Computed values

Task: estimate the ωB97M-V/SMD//B3LYP-D4 result for aqueous Sn-O scission with F⁻ as the etching species (Sn(OH)3-OSn(OH)3 cluster for SnO2) (pathway with the entering group first bound to the metal, at 1 M etchant with 4 more explicit waters) (remark: this method missed its lab check; includes the metal's uptake of water; the metal may hold too few waters; forms with a further bridge, which can be much lower, were left out).
Answer: electronic energy of the first transition state (Sn-F bond formation) relative to the separated reactants -154.6 kJ/mol, electronic energy, with respect to the isolated reactants, of the intermediate with the bond unbroken and a new group other than H2O bound to the metal centre -219.2 kJ/mol and electronic energy of the second saddle point (Sn-O breaking) relative to the separated-reactant asymptote -166.2 kJ/mol